First-principles data

formula	symmetry	system	functional	remark	conduction band minimum below the vacuum level [eV]
Li4NpO5(001) slab	I4/m	Li4NpO5 termination above Li4NpO5, from the bulk band edges	r²SCAN	-	2.42
NaTb(SO4)2·H2O	P3121	(11-20) surface, ending in 2 O over 2 O and 2 O, from the bulk band edges	r²SCAN	4f levels left out	1.34